Calculated properties

hexagonal boron nitride, B_N–Si_B pair, at the measured lattice, charge 0, spin 1/2, about Cs symmetry, nucleus: B with 2 N at 1.45 to 1.46 Å and 1 B at 1.61 Å, 1.61 Å from the atom with the most spin, mean of 2 alike | HSE06 (remark: in a test radical the isotropic part was over 25% off the all-electron value) | ¹¹B Fermi contact term A_iso -20.9 MHz | ¹¹B anisotropic hyperfine constant b (A∥ = a + 2b) 3.42 MHz